Calculated properties

- LiAgAlInS₄ [I4̄]: DFT-LDA energy of formation -0.94 eV per atom
- AlB₄N₅ [Imm2]: RPA@r2SCAN energy of formation -1.15 eV per atom
- CdOsBr6 [R-3]: r2SCAN meta-GGA energy of formation -0.56 eV per atom
- Hf2ZrCrN4 [Pmmm]: MS1 energy of formation -1.46 eV per atom
- Zn₂Pb₅S₅Se₂ [Cm]: SCAN (remark: doubtful: it includes the strain energy of another functional's geometry) energy of formation -0.62 eV per atom
- Ti₃Mn₂Pd [P4/mmm]: r2SCAN meta-GGA (remark: doubtful: it includes the strain energy of another functional's geometry) energy of formation -0.34 eV per atom
- MgCdScN [R3m]: DFT-LDA (remark: doubtful: it includes the strain energy of another functional's geometry) energy of formation -0.27 eV per atom
- Rb₂CaMgSb₂ [I4mm]: N12 (remark: doubtful: it includes the strain energy of another functional's geometry) energy of formation -0.50 eV per atom
- Ta2Nb2MoP5 [P-6m2], P-6m2 order with 0% unlike pairs: GGA-PBEsol energy of formation -1.00 eV per atom
- CaLa₂Se₃ [P3̄m1]: RPA@r2SCAN energy of formation -2.15 eV per atom
- LaPdAs [I4₁md]: r2SCAN+rVV10 energy of formation -1.36 eV per atom
- Sc4ZrAg [P4/mmm]: optB88-vdW (remark: doubtful: it includes the strain energy of another functional's geometry) energy of formation -0.07 eV per atom
- Nb2MoSe4Te2 [P-6m2]: r2SCAN+rVV10 energy of formation -0.75 eV per atom
- Zn₃Hg₂S₄Te [Imm2]: PET-OMat-S (machine-learned potential) energy of formation -0.46 eV per atom
- HfZrVSe₆ [P3m1]: DFT-LDA (remark: doubtful: it includes the strain energy of another functional's geometry) energy of formation -0.80 eV per atom
- Ru2Co3PtAl2 [Pmmm]: GGA-PBEsol (remark: doubtful: it relaxed to a cell whose proportions differ from the given one's by over 8%) energy of formation -0.22 eV per atom
- Al4N2AsSb [P3m1]: WC (remark: doubtful: it includes the strain energy of another functional's geometry) energy of formation -0.52 eV per atom
- CaPb2Se3 [I4/mmm]: r2SCAN meta-GGA energy of formation -1.22 eV per atom
- MgZnLa₂In₂ [Immm]: GGA-PBEsol energy of formation -0.35 eV per atom
- Cs₃AlF₆ [I4/mmm]: vdW-DF-cx energy of formation -3.43 eV per atom
- RuCo₂Ni₂Al₅ [R3m]: DFT-LDA (remark: doubtful: it includes the strain energy of another functional's geometry) energy of formation -0.67 eV per atom
- CoPtCu6 [P-6m2]: r2SCAN meta-GGA energy of formation 0.03 eV per atom
- Os2PO5 [I41/amd]: GGA-PBEsol energy of formation -0.92 eV per atom
- Nb₂Te₉ [C2/c]: r2SCAN+D3(BJ) energy of formation -0.32 eV per atom